Simulation summary

r2SCAN on r2SCAN+rVV10 geometries run on a-InGaZnO4 functionalized with OH at 6.9 groups/nm², surface Zn atom (bonded to 3 O, and to Cl of the adsorbate; 0.8 Å below the adsorbate-free surface's top heavy atom) beside intact adsorbed AlMe2Cl, coverage 0.86 per nm² (remark: one small patch, and a learned potential made the glass; the surface is metastable, as it has a lower form; a bond of the surface opens) finished: atoms-in-molecules (AIM) charge on Zn in the ground state = 1.28 e, Zn Bader charge (core-hole state, incl. hole charge) = 1.87 e